DFT results

When Cu2TiO4 (P2/m) is calculated with r2SCAN+U+rVV10, the magnetization M is 0.00 μB/atom. We ran DFT-r2SCAN on Co6Ga (R-3) and found that its magnetization M is 1.47 μB/atom. We ran r2SCAN+rVV10 on BiMoO4 (C2/c) and found that its magnetization M is 0.15 μB/atom. When Nb2Be17 (I4/mcm) is calculated with DFT-r2SCAN, the magnetization M is 0.00 μB/atom. When LiMgHfNbO6 (R3) is calculated with DFT-r2SCAN, the magnetization M is 0.00 μB/atom. When Mg2CdBi2 (P-3m1) is calculated with r2SCAN+rVV10, the magnetization M is 0.00 μB/atom. When LiNO3 (P4_332) is calculated with DFT-r2SCAN, the magnetization M is 0.00 μB/atom. When dzharkenite (FeSe2) is calculated with DFT-r2SCAN, the magnetization M is 0.00 μB/atom. We ran r2SCAN+U on Fe2O3 (P-1) and found that its magnetization M is 0.50 μB/atom. Experiment gives Fe2O3 (γ, Fd-3m) a saturation moment per atom of 0.48 μB (per Fe8/3O4 formula unit). When SrPrFe2O5F (Imm2) is calculated with DFT-r2SCAN (remark: 4f moments left out), the magnetization M is 0.00 μB/atom. We ran r2SCAN+rVV10 on Bi2Te (P-3m1) and found that its magnetization M is 0.00 μB/atom. When Fe4Ni2Pt (P4/mmm) is calculated with DFT-r2SCAN, the magnetization M is 1.91 μB/atom. When Bi2Co2O5 (Pccn) is calculated with r2SCAN+U+rVV10, the magnetization M is 0.00 μB/atom. When RuBi2 (Pnnm) is calculated with r2SCAN+rVV10, the magnetization M is 0.00 μB/atom. When La4NiSb5 (P1) is calculated with r2SCAN+rVV10, the magnetization M is 0.00 μB/atom. We ran DFT-r2SCAN on Hf2TaC (C2) and found that its magnetization M is 0.00 μB/atom.